DFT results

We ran rev-vdW-DF2 on a 2D form of WReS4 [Cm] (2L) and found that its work function is 4.52 eV.
When an IrCo(001) slab [I41/amd] (3.7 Å slab) is calculated with PBEsol+SOC, the work function is 5.31 eV.
When a Hf3Zr3AuSb2(10-10) slab [P-62m] (13.3 Å slab) is calculated with EV93, the work function is 3.54 eV.
When a HfZr2Ti2N5(110) slab [I4mm] (8.9 Å slab) is calculated with GGA-PBEsol, the work function is 2.31 eV.